Computed values

According to LAK on r2SCAN geometries, a Ga atom (bonded to 4 O at 1.82 to 1.89 Å) (the 3rd highest in coupling of 3 such) in low-density a-InGaZnO4 model with ρ = 5.24 g·cm⁻³ (quenched structure 7, no defects) (remark: such values missed their lab check; a learned potential made the glass) has a quadrupole interaction constant C_Q of the ⁷¹Ga nucleus of -17.4 MHz.

At the r2SCAN-D4//ωB97X-D3(BJ) level, the gas-phase dissociative ionization e⁻ + RhCp(CO)(PF3) → Rh(CO)(PF3)⁺ + Cp + 2 e⁻ (remark: not checked against measurements) shows a thermochemical reaction threshold ΔE(0 K) of 11.46 eV.